| crystal | space group | case | method | remark | result |
|---|---|---|---|---|---|
| ordered Al1.5Ga0.5O3 | Cm | - | DFT (PBE) | - | V/N 9.9 Å3/atom |
| TaNbAsP | Cm | neutral As antisite on the Nb site (next to 2 As and 4 P), 36-atom cell | HSE06 hybrid DFT | doubtful: the moment doesn't fit the electron count, so bands are partly filled on this k-mesh | calculated electronic gap between occupied and empty levels 0.000 eV; net spin magnetisation per cell 1 μB; largest single-site spin moment (m_max) 0.230 μB |
| VCrO2Cl2 | Pmm2 | isolated sheet, 3 layers | LDA+U | - | cleavage energy 0.19 J/m2 |
| RuPtCu2Al4 | Cmm2 | - | PET-OMat-S (machine-learned potential) | - | compression modulus 160 GPa |